SrAs (P-6m2), neutral Sr vacancy (site 2 of 2), 32-atom cell by DFT (PBEsol) → density of states within about 0.4 eV of the Fermi energy 0.418 states/eV per atom
Ta4W3Ir (#47), Ti replacing Ta (Ti_Ta) (next to 2 Ir and 6 W), 1/16 substitution by DFT (PBEsol) → density of states within about 0.4 eV of the Fermi energy 0.533 states/eV per atom
A15 V3Sb, Ge replacing Sb (Ge_Sb), 1/8 substitution by r2SCAN meta-GGA → density of states within about 0.4 eV of the Fermi energy 0.811 states/eV per atom
Mg2Pd3Sn3 (#193) by HSE06 hybrid DFT → density of states within about 0.4 eV of the Fermi energy 0.295 states/eV per atom
Pt3Ag2Cu2 (C2/m) by r2SCAN meta-GGA → density of states within about 0.4 eV of the Fermi energy 0.519 states/eV per atom
Ba3Al5 (#194), Ga replacing Al (Ga_Al) (3-fold site), 1/20 substitution by HSE06 hybrid DFT → density of states within about 0.4 eV of the Fermi energy 0.352 states/eV per atom
Pd2Ag5 (#2), neutral vacancy on the Ag sublattice (V_Ag) (next to 8 Ag and 4 Pd), 28-atom supercell by HISS → density of states within about 0.4 eV of the Fermi energy 0.201 states/eV per atom
Ti2Sn3Se10 (P-1) by HSEsol → density of states within about 0.4 eV of the Fermi energy 0.231 states/eV per atom
Nb2Pt3S8Se2 (#164), As replacing Se (As_Se), 1/6 substitution by HSE06+D3(BJ) → density of states within about 0.4 eV of the Fermi energy 0.285 states/eV per atom
Ge9Si2C (#156), neutral vacancy on the Ge sublattice (V_Ge) (site 2 of 9), 48-atom supercell by GFN1-xTB (tight binding) → density of states within about 0.4 eV of the Fermi energy 0.241 states/eV per atom
Hf3Ti7Ga3Sb3 (#189), neutral Ti on the Sb site (Ti_Sb), 32-atom supercell by r2SCAN meta-GGA → density of states within about 0.4 eV of the Fermi energy 0.756 states/eV per atom
Sc3As2Te (#139), neutral Te on the As site (Te_As), 30-atom supercell by DFT (PBEsol) → density of states within about 0.4 eV of the Fermi energy 0.378 states/eV per atom
YFeIrSi2 (#119), Al replacing Fe (Al_Fe), 1/5 substitution by SCAN+rVV10 → density of states within about 0.4 eV of the Fermi energy 0.431 states/eV per atom
AlGa3Bi4S8 (#2) by r2SCAN meta-GGA (remark: doubtful) → density of states within about 0.4 eV of the Fermi energy 0.112 states/eV per atom
Ti3AlC (Pm-3m) by WC → density of states within about 0.4 eV of the Fermi energy 0.692 states/eV per atom
Zr2V3IrGa2 (Imm2) by HSEsol → density of states within about 0.4 eV of the Fermi energy 0.537 states/eV per atom, spin polarization near E_F -3.67 %, largest local magnetic moment (spin contribution) 2.274 Bohr magnetons